Li₂NbOsO₆ (No. 148) / r²SCAN (remark: not the ground state) / density of states within about 0.4 eV of the Fermi energy 0.150 states/eV per atom / near-E_F spin polarization 71.55 % / maximum site-projected spin moment 1.332 μ_B
HfVCo4 (F-43m), Zr substituting for Hf, 1 in 4 / LDA (remark: doubtful: it includes the strain energy of another functional's geometry) / energy of substitution 0.22 eV
LaYAgCu(110) slab (No. 99), 10.0 Å film / HISS / electron work function 3.00 eV
InGaO₃ II, substitutional Re on the Ga site (Re_{Ga}), 12.5% Re / TASK (remark: doubtful) / total spin moment per cell 4 μ_B / maximum site-projected spin moment 3.440 μ_B
ordered RuGe₀.₂₅Si₀.₇₅ (No. 123) / r²SCAN+SOC / density of states within about 0.4 eV of the Fermi energy 0.141 states/eV per atom
PdCo₂Ge₂(101) slab (No. 127), 8.8 Å film / PBEsol / density of states within about 0.2 eV of the Fermi energy 0.791 states/eV per atom / near-E_F spin polarization -19.55 % / maximum site-projected spin moment 1.169 μ_B
MgVO₃ (No. 63), substitutional Ni on the vanadium site (Ni_{V}), 1 in 6 / r²SCAN / total spin moment per cell 7 μ_B / maximum site-projected spin moment 1.856 μ_B
Mo4Cr3 (P6/mmm), neutral Mo vacancy (15-fold site), 28-atom cell / r²SCAN / average outward displacement of the defect's nearest neighbors -0.036 Å / maximum change in position of a host atom 0.149 Å
La₆ZnBi₂ (No. 189) / PBEsol / volume 31.4 A^3/atom
chalcopyrite AgAlSe₂, substitutional Cr on the Ag site (Cr_{Ag}), 1 in 10 / r²SCAN / total spin moment per cell 5 μ_B / maximum site-projected spin moment 4.153 μ_B
AgCuInGaSe4 (I-4), Cd substituting for Cu, 1 in 4 / PBEsol+D3(BJ) (remark: doubtful: it includes the strain energy of another functional's geometry) / energy of substitution 0.02 eV
Cu2Sb-type MnAlGe (P4/nmm) / PET-OMat-S (machine-learned potential) / VRH shear modulus G 60.89 GPa / E_VRH 156.2 GPa / elastic constant C11 182.5 GPa / elastic constant C12 110.2 GPa / elastic constant C13 64.40 GPa / elastic constant C33 235.3 GPa
MgZrGa2 (P4/mmm), Zn substituting for Ga, 1 in 16 / HSE12s / density of states within about 0.4 eV of the Fermi energy 0.260 states/eV per atom
MoIr(101) slab (No. 123), 8.9 Å film / r²SCAN / electron work function 5.00 eV
Mo2CoNiSi2 (R3m) / LDA / density of states within about 0.4 eV of the Fermi energy 1.071 states/eV per atom
RbSnCl₂I (No. 2), neutral Cl-site vacancy (V_{Cl}), 30-atom cell, from the pure elements / PET-OMat-S (machine-learned potential) / defect formation enthalpy ΔH_f 2.78 eV